Simulation summary

Ni$_{2}$TiHfGe$_{2}$ in R3m, #160 was studied in LDA, where its average volume per atom equals 15.0 A^3/atom.